DFT results

PBEsol ΔSCF on r2SCAN+rVV10 geometries predicts that a surface In atom (bonded to 3 O, and to O of the adsorbate; 4.2 Å below the adsorbate-free surface's top heavy atom) beside adsorbed atomic O on bare a-InGaZnO4 (coverage = 0.86/nm2) (remark: its lab check passed, but had no case like this; one small patch, and a learned potential made the glass; its calibration, in a metal, may not carry over; a bond of the surface opens) has a core-level In 3d5/2 binding energy (from the vacuum level of the adsorbate-free surface, calibrated to one measured line) of 450.32 eV.
rev-vdW-DF2//r2SCAN+rVV10 gives the reaction I(g) → I(surface) on initially bare Cu(111), after adsorbing 4.6 I per nm² (0.66 nm² cell) (remark: r2SCAN+rVV10 missed its lab check) a mean reaction energy (from zero up to this coverage) of -2.84 eV.
rev-vdW-DF2 predicts that tricarbonyl(2,3-dimethylbutadiene)ruthenium adsorbed on Ru(0001), with a full layer of H in fcc hollows (not dissociated, surface concentration 0.99E14 cm-2) (remark: not checked against measurements) has an adsorption energy (negative if bound) of -0.56 eV.
DFT (r2SCAN) gives H at the Σ5 (210)[001] symmetric tilt grain boundary of Rh (fcc) (interstitial, 3.1 solute atoms/nm²) a shortest H-Rh distance of 1.85 Å, a Bader charge of the H solute of -0.09 e and an expansion normal to the boundary, relative to the clean one of 0.04 Å.
ωB97M-V/SMD//B3LYP-D4 with 12 explicit outer waters plus a DLPNO-CCSD(T) correction found without them gives the reaction of aqueous [BiCl2(H2O)6]⁺ with Cl⁻ yielding dissolved [BiCl3(H2O)3] plus 3 H2O (remark: the same calculation in ωB97M-V/SMD missed its lab check; the method's mean absolute error on like measurements is 2.3 log units) a log10 of the binding constant at 25 °C of 3.4.
LAK + a Boltzmann-Landauer line model gives a polycrystalline fcc Ir interconnect line with no liner (trench twice as deep as wide, 295 K, diffuse walls, grains as long as the conductor is wide) (remark: not checked against measurements; some of the line model's inputs missed their lab checks; the functionals differ widely on the bulk resistivity) a resistance per length (8 nm wide trench) of 1380 Ω/μm, a resistance per length (10 nm wide trench) of 770 Ω/μm, a resistance per length (15 nm wide trench) of 274 Ω/μm, a resistance per length (20 nm wide trench) of 135 Ω/μm and a resistance per length (50 nm wide trench) of 16.2 Ω/μm.
PBE0-D3(BJ)//ωB97X-D3(BJ) predicts that gaseous P(SH) (name: (sulfanyl)phosphorus) (remark: not checked against measurements) has an anion vertical detachment energy of 1.32 eV.
PBE0-D3(BJ)//ωB97X-D3(BJ) predicts that the gas-phase reaction Hf(MeCp)2(CH3)2 + Si(NH2)4 → Hf(NHSi(NH2)3)(MeCp)2(CH3) + CH4 (second reactant: a molecular model of an amino group; surface modeled: silicon nitride) (remark: not checked against measurements) has a reaction enthalpy at 298 K of -114.3 kJ/mol.
DFT (r2SCAN) gives an added Ba atom in a-SiO2 (charge 0 e, most stable site in each amorphous cell, cell-averaged) (remark: this method missed its lab check; a learned potential made the glass) a distance from Ba to its nearest atom of 2.36 Å.
rev-vdW-DF2 predicts that MoOBr4/MoSi2(110) (tetragonal phase, Mo/Si-terminated) has a shortest bond from adsorbate Mo to surface Si of 2.56 Å, a shortest bond from adsorbate Mo to surface Mo of 2.92 Å, a shortest bond from adsorbate Br to surface Mo of 2.60 Å, a shortest bond from adsorbate Br to surface Si of 2.88 Å, a shortest bond from adsorbate O to surface Mo of 2.02 Å and a longest Mo-Br bond length within the adsorbate of 2.71 Å.
DFT (r2SCAN) gives an In atom (bonded to 5 O and 1 H; to 5 O without the defect; 1.87 Å from the defect) at interstitial H (charge -1; as H on metal; nearest metals Zn at 1.7 Å, In at 1.9 Å, Zn at 2.6 Å, Zn at 2.8 Å and Zn at 3.2 Å) in amorphous In-Zn oxide (In:Zn = 1:3) (remark: such values missed their lab check, which had only other elements; a learned potential made the glass; usually not the lowest form at this charge) a quadrupole coupling C_Q of ¹¹⁵In of 202 MHz and a field-gradient asymmetry η of 0.54.
ωB97X-D3(BJ) predicts that a ligand-exchange intermediate for Rh(CH2CHCH2)(CO)2(g) + AlCl3(g) → RhCl(CO)2(g) + Al(CH2CHCH2)Cl2(g) (singlet, both breaking and forming bonds present) has a Rh-C distance (bond that the reaction breaks) of 2.26 Å, a Rh-C Mayer bond order (bond that the reaction breaks) of 0.77, a Al-Cl distance (bond that the reaction breaks) of 2.25 Å, a Al-Cl Mayer bond order (bond that the reaction breaks) of 0.69, a Rh-Cl distance (bond that the reaction forms) of 2.41 Å and a Rh-Cl Mayer bond order (bond that the reaction forms) of 0.51.
HSE06 + Boltzmann transport with a constant relaxation time gives Ca2In (Pnma) (r2SCAN structure, axes b < a < c) (remark: the same calculation in r2SCAN missed its lab check on Hall coefficients for a constant mean free path) an ordinary weak-field Hall coefficient at 295 K (negative if electron-like) (field along a) of -9.55 ×10⁻¹⁰ m³/C, an ordinary weak-field Hall coefficient at 295 K (negative if electron-like) (field along b) of -1.77 ×10⁻¹⁰ m³/C, an ordinary weak-field Hall coefficient at 295 K (negative if electron-like) (field along c) of -12.2 ×10⁻¹⁰ m³/C and an ordinary weak-field Hall coefficient at 295 K (negative if electron-like) (averaged over directions) of -7.83 ×10⁻¹⁰ m³/C.
r2SCAN-D4//ωB97X-D3(BJ) gives the gas-phase dissociative ionization e⁻ + PCl2(SMe) → PCl(SMe) + Cl⁺ + 2 e⁻ (remark: not checked against measurements) a thermochemical threshold energy at 0 K of 16.29 eV.
DFT (r2SCAN) predicts that substitutional germanium (Ge_Zn) with additional hydrogen near the a-Al2O3/a-InGaZn4O7 heterointerface (in the amorphous InGaZn4O7, 2.3 Å away from interface 1) (remark: one site in one model; shallow levels aren't counted; its depth differs with its charge) has a stable charge across the gap of amorphous InGaZn4O7 of 3 e.
r2SCAN molecular dynamics gives one impact of a neutral 6.8 eV Xe atom on clean (111) surface of platinum (target at 0 K, bombarded at 30° to the normal, line of incidence 0.68 and 1.95 Å from two Pt atoms in the top surface plane) (remark: not checked against measurements; one trajectory, not a mean) a kinetic energy of the reflected Xe of 2.16 eV, a share of its energy that the reflected Xe keeps of 31.8 %, an exit angle of the reflected Xe (from the normal) of 44 degrees and a scattering angle of the reflected Xe (from its incident direction) of 111 degrees.